Calculated properties

Formula, Symmetry, Case, Theory, Remark, "Height of the crossing point above the initial-state minimum in the configuration coordinate diagram, electron capture at q = +2 [eV]"
hafnium(IV) oxide (HfO₂), Pca2₁, "O-site vacancy, O site, CN = 4 (Hf), d_avg = 2.18 Å, M = 0 μB (q = +2), 1 μB (q = +1), metastable at q = +1", HISS, "from an extrapolated curve; such barriers missed their lab check, and real ones can be far lower", 0.17